Simulation summary

PBEsol+U run on La2CoIrO6 (P21/c) finished: optical permittivity ε_opt = 8.67, ionic dielectric constant ε_ion = 13.3, optical refractive index = 2.94, linear birefringence = 0.326, reflectivity below the band gap = 0.243, electronic polarizability = 21.2 Å³ per formula unit
DFT (r2SCAN) run on ZnGeO3 (Amm2) finished: highest linear electro-optical (Pockels) coefficient = 1.40 pm/V, maximum electro-optic figure of merit n³r = 7.14 pm/V, maximum n³r/ε with ε along the applied field = 1.13 pm/V
r²SCAN and r²SCAN+rVV10 run on orthorhombic Ca5In2Sb6 (Pbam, No. 55) finished: highest infrared-active longitudinal optical mode frequency = 223 cm⁻¹
DFT (r2SCAN) run on CaTi(BO3)2 (R-3) finished: energy above hull (E_hull) = 7 meV/atom, energy of cohesion = 6.66 eV per atom, mass density = 3.27 g cm⁻³
DFT (r2SCAN) run on Sr4Bi6O19 (I23) (remark: signs depend on the cell's orientation) finished: second-order nonlinear coefficient d14 = 0.31 pm/V
r²SCAN+rVV10 run on wurtzite CdTe (P63mc, No. 186) finished: maximum phonon frequency = 167 cm⁻¹, frequency of the highest longitudinal optical (LO) mode at the Γ point = 167 cm⁻¹, mean phonon frequency = 101 cm⁻¹, Debye temp. (from avg. phonon frequency) = 193 K, largest gap in the phonon spectrum = 0 cm⁻¹, zero-point vibrational energy (ZPVE) = 18.7 meV/atom; vs experiment: CdTe (cubic, F-43m): Debye temperature 160 K; CdTe (zincblende, F-43m): zone-centre LO phonon 168 cm⁻¹ (300 K, FIR reflectivity and Raman)
r²SCAN+U run on orthorhombic NiSO4 (Cmcm, No. 63), at 300 K finished: phonon frequency at which cumulative κ_lat reaches 50% of the total = 99 cm⁻¹, phonon frequency at which cumulative κ_lat reaches 90% of the total = 209 cm⁻¹
DFT (r2SCAN) run on Ba2PtO3 (Immm) finished: energy above hull (E_hull) = 0.0 meV/atom, energy of cohesion = 5.23 eV per atom, mass density = 8.12 g cm⁻³, formation energy E_f calculated with spin–orbit coupling (SOC) = -2.184 eV per atom